{"formula": "underdense amorphous InGaZnO4 of density 5.53 g/cm³", "case": "O atom (bonded to 1 In and 2 Ga at 1.84 to 2.15 Å), quenched sample no. 4, free of defects", "xc": "LAK on r2SCAN geometries", "remark": "such values missed their lab check; a learned potential made the glass", "C_Q (e²qQ/h) of ¹⁷O [MHz]": 4.86}
{"formula": "amorphous SiO2 with 4.1 OH per 100 Å² of surface", "case": "reaction O-H* + HfI4 → O-HfI3* + HI, surface cell area 1.45 nm², p = 10 Pa", "xc": "transition-state theory on optB88-vdW//r2SCAN+rVV10", "remark": "r2SCAN+rVV10 missed its lab check on sticking probabilities; one patch of a glass that a learned potential made; the adsorbed and transition states count from slightly different forms of the surface; the slab has a lower form", "log10(r_net / s⁻¹) per site at 150 °C, competing reactions neglected": 4.0, "log10(r_net / s⁻¹) per site at 250 °C, competing reactions neglected": 3.9, "log10(r_net / s⁻¹) per site at 350 °C, competing reactions neglected": 3.9, "log10(r_net / s⁻¹) per site at 450 °C, competing reactions neglected": 3.9}
{"formula": "In-Ga-Zn oxide (amorphous, 1:3:2 metal atomic ratio)", "case": "O atom (bonded to 2 Ga and 1 Zn; 2.86 Å from the defect) at an O vacancy holding two H (charge +2; as one H on metal and a hydroxyl; the missing O was bonded to 1 Ga and 3 Zn; nearest metals Ga at 1.7 Å, Zn at 2.1 Å, Zn at 2.2 Å, Zn at 2.7 Å and Ga at 3.0 Å)", "xc": "LAK on r2SCAN geometries", "remark": "such values missed their lab check; a learned potential made the glass; includes a lasting rearrangement of the glass", "C_Q (e²qQ/h) of ¹⁷O [MHz]": 5.39}
{"formula": "hydrogen-terminated Si(001) 2×1 surface", "case": "band of the scissor of SiH2 bonded to two Si (2 modes per cell) at the reacting site before the step H* + H* → H2(g) (with both atoms from the first of two neighbouring top atoms that aren't dimerised (SiH-H and SiH-H); each site atom also has an outer H), supercell cross-section 2.4 nm²", "xc": "r2SCAN+rVV10", "harmonic vibrational frequency of the band's lowest mode [cm^-1]": 902, "harmonic frequency ω of the band's highest-frequency mode [cm^-1]": 921, "harmonic wavenumber ν̃ probed by a surface-normal electric field [cm^-1]": 921, "harmonic frequency for in-plane polarization [cm^-1]": 902}
{"formula": "interstitial H in a stack of monoclinic HfO2(010) between W(110) electrodes with 5.6 more O per nm²", "case": "10.4 Å from the electrode's outer plane at interface 1, in the monoclinic HfO2, 9.4×10¹³ per cm²", "xc": "HSE06", "remark": "one site in one model; only one void was searched; not checked against measurements", "defect formation energy for electrons exchanged with the electrode Fermi level, with respect to H2 molecules [eV]": 1.40}
{"formula": "reaction Ru(CH2CHCHCH2)(PhEt)* + O* → Ru(CH2CHCHCH2)* + cyclo[C(CH2CH3)CH(O)CHCHCHCH]* on Ru(10-15)", "case": "PhEt: ethylbenzene", "xc": "harmonic transition-state theory on r2SCAN+rVV10//rev-vdW-DF2", "remark": "the same calculation in rev-vdW-DF2 missed its lab check on barriers; the path may rise further; a much lower path may exist; only an estimate, as no saddle converged", "log10 of the forward rate constant in s⁻¹ at 200 °C, per site at unit coverages": -23.7, "log10 of the forward rate constant in s⁻¹ at 300 °C, per site at unit coverages": -17.9, "log10 of the forward rate constant in s⁻¹ at 400 °C, per site at unit coverages": -13.8, "base-10 logarithm of the per-site reverse rate constant in s⁻¹ at 300 °C and unit coverages": -18.2}
{"formula": "amorphous Si3N4 surface with 4.3 NH2 nm⁻² and 4.3 NH nm⁻²", "case": "reaction N-H* + Hf(NEtMe)4 → N-Hf(NEtMe)3* + HNEtMe (Hf(NEtMe)4 = tetrakis(ethylmethylamido)hafnium) at a full inhibitor layer of acetic acid (bound by AcOH + NH2* → C2H3O2* + NH3; 4.3 per nm²), simulation cell cross-section 1.16 nm²", "xc": "HSE06-D3(BJ)//r2SCAN+rVV10", "remark": "not checked against measurements; its edge-sharing tetrahedra may be unusually reactive; one patch of a glass that a learned potential made; the slab has a lower form", "ETS − E(separated reactants) [eV]": 0.98, "ETS(inhibited) − ETS(uninhibited), each at its best site [eV]": 1.88, "final-state energy with products adsorbed, relative to reactants at infinite separation [eV]": 0.58, "E(separated products) − E(separated reactants) [eV]": -0.34}
{"formula": "(2×1)-reconstructed Si0.5Ge0.5(100) surface with each dimer atom terminated by one chlorine atom", "case": "etch step (*Ge)2SiCl2 + HCl(g) → (*Ge)SiCl3 + *GeH (HCl breaking the Si-Ge back bond; once the site has reacted with 1 HCl), fourfold-coordinated Si, initially 2.05/2.07 Å from its Cl neighbors and 2.40/2.41 Å from its Ge neighbors, 2.41 Å bond dissociates, 1.22 nm² simulation cell", "xc": "RPBE//r2SCAN+rVV10", "remark": "r2SCAN+rVV10 missed its lab check on barriers; includes the strain of a crowded layer; one random arrangement of the alloy", "barrier height ΔE‡ above the adsorbed pre-reaction complex [eV]": 1.97, "relative TS energy (separated reactants = 0) [eV]": 2.05, "overall activation barrier ΔE‡ (largest uphill difference between any state and a subsequent one) [eV]": 2.05}
{"formula": "gaseous IrF⁻", "case": "quartet, anion of: iridium monofluoride", "xc": "ωB97M-V//ωB97X-D3(BJ)", "electronic energy of the S = 1/2 state relative to the S = 3/2 state [eV]": 0.22}
{"formula": "Mo(100) slab, initially bare, with Cl surface coverage of 5.1 atoms per square nanometre", "case": "reaction Cl(g) → Cl(surface), 0.79 nm^2 surface supercell", "xc": "r2SCAN+rVV10", "remark": "this method missed its lab check; a rebuilt layer, which a real surface needn't reach; r2SCAN+rVV10's magnetism here may be an artefact", "average reaction energy from zero to this coverage [eV]": -4.78}
{"formula": "hfac* + NH3* → Hhfac* + NH2* on Rh(211)", "case": "Hhfac: hexafluoroacetylacetone (enol), hfac: hexafluoroacetylacetonate", "xc": "rev-vdW-DF2", "remark": "this method missed its lab check; a lower minimum lies just before the saddle", "activation barrier with respect to the separately adsorbed reactants [eV]": 0.95}
{"formula": "In-Ga-Zn oxide (amorphous, 5:1:3 metal atomic ratio)", "case": "In atom (bonded to 4 O and 1 H; to 5 O without the defect; 1.96 Å from the defect) at an O vacancy holding two H (charge +2; as one H on metal and a hydroxyl; the missing O was bonded to 3 In and 1 Zn; nearest metals In at 2.1 Å, In at 2.1 Å, In at 2.6 Å, Zn at 2.7 Å and In at 3.6 Å)", "xc": "LAK on r2SCAN geometries", "remark": "such values missed their lab check, which had only other elements; a learned potential made the glass; includes a lasting rearrangement of the glass", "C_Q(¹¹⁵In) [MHz]": -408}
{"formula": "In-Ga-Zn oxide (amorphous, 10:1:1 metal atomic ratio)", "case": "O atom (bonded to 4 In; 2.75 Å from the defect) at interstitial H (charge +1; as a hydroxyl; nearest metals Ga at 2.4 Å, In at 2.6 Å, In at 2.9 Å, In at 3.1 Å and In at 3.3 Å)", "xc": "r2SCAN", "remark": "such values missed their lab check; a learned potential made the glass; includes a lasting rearrangement of the glass", "C_Q (e²qQ/h) of ¹⁷O [MHz]": 0.96, "EFG tensor asymmetry": 0.68}
{"formula": "hydroxylated α-Al2O3(0001) (15.3 bridging OH/nm²)", "case": "gain peak (mostly the O-H stretch of hydrogen-bonded OH bonded to two Al) in the infrared difference spectrum (after less before, reacting groups only, field normal to the surface, 20 cm-1 line width) of the step O-HfCl3* + H2O → O-HfCl2(OH)* + HCl (earlier: HfCl4 binds at O-H and loses Cl as HCl), supercell cross-section 1.4 nm²", "xc": "r2SCAN+rVV10", "remark": "such values missed their lab check in r2SCAN+rVV10; the product may have lower forms", "harmonic vibrational wavenumber ν̃ [cm^-1]": 3682}
{"formula": "silicon-terminated (111) face of fluorite-structured NiSi2 with 8.0 fluorine atoms per square nanometer added at random and subsequently annealed", "case": "2-sample average, termination cut with the top plane 0.78 Å above the next (Ni) plane, 151 Å² surface supercell", "xc": "r2SCAN + Boltzmann transport", "remark": "this method missed its lab check on pure metals", "complement of the specularity parameter, 1 - p (0 for specular scattering)": 0.684, "slope of film resistivity versus inverse thickness per surface, thick-film limit [μΩ cm nm]": 20.73}
{"formula": "Ir self-diffusion along the coherent interface of Ir(111) with Ru(0001)", "case": "matched at 1:1 surface cells, rotated by 0°, Ru strained by 0.5% and 0.5%", "xc": "r2SCAN", "remark": "this method missed its lab check; an idealized interface", "activation energy for Ir vacancy migration along [-101] [eV]": 2.60, "activation energy for Ir vacancy migration along [1-21] [eV]": 2.60}
{"formula": "gas-phase reaction Si(CH3)3(OC(CF3)(CHC(CF3)(O))) → Si(CH3)3(OH) + CF3CCC(CF3)O", "xc": "r2SCAN+rVV10//PBE0-D3(BJ)", "remark": "the same calculation in ωB97M-V missed its lab check on main-group barriers", "ΔH‡(298 K), single step [kJ/mol]": 302.2}
{"formula": "a 6-atom Ag cluster on bare monoclinic HfO2(-111)", "case": "lowest form found, unreacted with the surface", "xc": "rev-vdW-DF2", "remark": "the same calculation in r2SCAN+rVV10 missed its lab check", "Eb/n relative to isolated adatoms (positive = attractive) [eV]": 1.13, "energy required to detach a single atom from the cluster onto the bare surface as an isolated adatom [eV]": 1.75, "energy per atom relative to the bulk metal [eV]": 0.95, "energy released per atom on forming the adsorbed cluster from free gas-phase atoms (positive if exothermic) [eV]": 1.82, "fragmentation energy into adsorbed clusters of 4 and 2 atoms [eV]": 0.91, "fragmentation energy into adsorbed clusters of 3 and 3 atoms [eV]": 1.85}
{"formula": "TaN", "sg": "P-6m2, #187", "case": "Ru_{i} center", "xc": "PBEsol on r2SCAN geometries", "remark": "not checked against measurements", "impurity formation energy of Ru with μ_Ru = E_bulk(Ru) [eV]": 11.42}
{"formula": "Pt5AgSi", "sg": "P4/mmm, #123", "case": "(100)-oriented single crystal, current in the (100) plane at 90° to [010], completely diffuse boundary scattering at the surfaces", "xc": "r2SCAN + a Boltzmann size-effect model", "remark": "not checked against measurements; its bulk resistivity comes from a calculation that missed its lab check", "square-wire resistivity at 295 K and 5 nm linewidth [μΩ·cm]": 30.8, "square-wire resistivity at 295 K and 10 nm linewidth [μΩ·cm]": 22.9, "square-wire resistivity at 295 K and 20 nm linewidth [μΩ·cm]": 18.9}
{"formula": "amorphous In-Ga-Zn oxide (In:Ga:Zn = 4:1:1)", "case": "In atom (with a share of the trapped electrons; neighbours O at 2.13, 2.18, 2.25 and 2.30 Å; nearest metal In at 2.84 Å; 4.41 Å from the defect) at interstitial H (charge -1; as a hydroxyl; nearest metals In at 2.4 Å, In at 2.5 Å, In at 2.8 Å, In at 2.9 Å and In at 2.9 Å)", "xc": "r2SCAN", "remark": "such values missed their lab check, which had only other elements; a learned potential made the glass; it may ionize in a larger cell; metals trap two of the electrons, and in HSE06 such forms are almost never as stable as charge +1; includes a lasting rearrangement of the glass", "C_Q(¹¹⁵In) [MHz]": 275, "EFG tensor asymmetry": 0.57}
{"formula": "Si-O hydrolysis in Si(NHSiH3)2(OH)-OSiH3 (SiON cluster model, aqueous, H3PO4-assisted)", "case": "3 additional explicit H₂O, etchant at 1 mol L⁻¹, associative reaction path", "xc": "ωB97M-V/SMD//B3LYP-D4", "remark": "this method missed its lab check", "activation free energy at 25 °C (largest rise from the reactants or any earlier minimum) [kJ/mol]": 65.1, "log10 k (Eyring, per bond, k in s⁻¹, 25 °C, 1 M etchant)": 1.4, "common logarithm of the per-bond second-order rate constant k2 in L mol⁻¹ s⁻¹ (Eyring theory, 25 °C, infinite dilution)": 1.4}
{"formula": "decomposition of adsorbed CHCO to adsorbed CH and adsorbed CO on the Ni(111) surface", "xc": "rev-vdW-DF2", "remark": "not checked against measurements", "ΔE_rxn (species adsorbed separately) [eV]": -0.83}
{"formula": "substitutional Al_Hf defect at the (010) 180° domain wall of Pca2_1 HfO2", "case": "with the tetragonal pattern reversed and the polar layers in register, which is locally Pbca, at +1% biaxial strain across the polar axis, charge -1, defect at (0, 0, 0) of the non-polar parent's cell, one defect per 53 Å² of wall, wall moving with oxygen crossing the cation plane", "xc": "LDA on r2SCAN+rVV10 geometries", "remark": "not checked against measurements", "activation energy for motion of an equal area of pristine domain wall [eV]": 0.855}